When substitutional Ru (Si site) at the (101) twin boundary of NiSi in the MnP structure (0.99 solute atoms per nm²) is calculated with r²SCAN (remark: not checked against measurements; a lower structure may exist), the segregation energy at the most favorable site relative to the corresponding bulk NiSi site, negative if segregating is -1.33 eV.